{"formula": "m-ZrO2", "case": "V_Zr defect, charge -1, spin 1/2, about C1 symmetry, nucleus: Zr with 7 O at 2.03 to 2.29 Å, 3.13 Å from the atom with the most spin", "xc": "DD-PBE0 on HSE06 geometries", "remark": "the state is in doubt", "e²qQ/h (⁹¹Zr) [MHz]": 21.4, "local spin population from Voronoi analysis [electrons]": 0.002}
{"formula": "monoclinic HfZrO4", "sg": "Pc", "case": "F_O-V_O pair, polar orthorhombic phase, Hf and Zr in alternate (001) planes, charge 0, spin 1/2, on the O site with 2 Hf and 1 Zr at a mean 2.11 Å and the O site with 2 Hf and 2 Zr at a mean 2.19 Å, about C1 symmetry, nucleus: Zr with 7 O at 2.03 to 2.30 Å, 3.56 Å from the atom with the most spin", "xc": "DD-PBE0 on HSE06 geometries", "remark": "not checked against measurements", "e²qQ/h (⁹¹Zr) [MHz]": 23.6}